Calculated properties

CsRb2VSe3S (Cmc21, No. 36) was studied in G0W0@r2SCAN (with r2SCAN's spin-orbit coupling added), where its theoretical lowest direct energy gap at the G0W0 level including spin–orbit interaction equals 2.92 eV and its theoretical E_g,dir − E_g (G0W0+SOC) equals 0.00 eV. Within r2SCAN+rVV10, Ga3Al2O6(AsO4) (C2/m, No. 12) is found to have a compression modulus of 146 GPa.